DFT results

formula & space group & method & remark & result \\
\hline
ScPdCoIn & F-43m & PBEsol & - & elastic stiffness c12 116.3 GPa; elastic stiffness c44 77.75 GPa; largest local magnetic moment (spin contribution) 0.889 μB; Poisson's ratio from the Hill-averaged bulk and shear moduli 0.333; polycrystalline longitudinal sound velocity 4.860 km s⁻¹; polycrystalline transverse sound velocity 2.434 km s⁻¹ \\
Co2FeGa & P4/mmm & PBEsol & - & elastic stiffness c12 95.13 GPa; elastic stiffness c13 182.7 GPa; elastic stiffness c33 255.2 GPa; elastic stiffness c44 149.6 GPa; largest local magnetic moment (spin contribution) 2.767 μB; Poisson's ratio from the Hill-averaged bulk and shear moduli 0.312 \\
LaEuPo2 & P4/mmm & PBEsol & - & elastic stiffness c12 53.56 GPa; elastic stiffness c13 7.28 GPa; elastic stiffness c33 123.6 GPa; elastic stiffness c44 11.38 GPa; largest local magnetic moment (spin contribution) 6.885 μB; Poisson's ratio from the Hill-averaged bulk and shear moduli 0.282 \\
CoPt2Sn & P4/mmm & PBEsol & not the ground state & elastic stiffness c12 184.8 GPa; elastic stiffness c13 158.6 GPa; elastic stiffness c33 332.1 GPa; elastic stiffness c44 92.87 GPa; largest local magnetic moment (spin contribution) 1.004 μB; Poisson's ratio from the Hill-averaged bulk and shear moduli 0.314 \\
CrAu$_{3}$ & Pm$\bar{3}$m, #221 & vdW-DF2 & - & elastic stiffness c12 79.49 GPa; elastic stiffness c44 28.75 GPa; largest local magnetic moment (spin contribution) 4.272 μB; Poisson's ratio from the Hill-averaged bulk and shear moduli 0.384; polycrystalline longitudinal sound velocity 2.995 km s⁻¹; polycrystalline transverse sound velocity 1.299 km s⁻¹ \\
TiIrCoIn & F$\bar{4}$3m, #216 & PBEsol & - & elastic stiffness c12 176.1 GPa; elastic stiffness c44 93.59 GPa; largest local magnetic moment (spin contribution) 0.992 μB; Poisson's ratio from the Hill-averaged bulk and shear moduli 0.356; polycrystalline longitudinal sound velocity 4.937 km s⁻¹; polycrystalline transverse sound velocity 2.335 km s⁻¹ \\
MnNiCu$_{2}$ & I$\bar{4}$m2, #119 & PBEsol & - & elastic stiffness c12 145.1 GPa; elastic stiffness c13 142.3 GPa; elastic stiffness c33 235.8 GPa; elastic stiffness c44 110.5 GPa; largest local magnetic moment (spin contribution) 3.362 μB; Poisson's ratio from the Hill-averaged bulk and shear moduli 0.305 \\
MnRuNiAl & F$\bar{4}$3m, #216 & PBEsol & - & elastic stiffness c12 164.0 GPa; elastic stiffness c44 134.5 GPa; largest local magnetic moment (spin contribution) 3.108 μB; Poisson's ratio from the Hill-averaged bulk and shear moduli 0.293; polycrystalline longitudinal sound velocity 6.446 km s⁻¹; polycrystalline transverse sound velocity 3.486 km s⁻¹ \\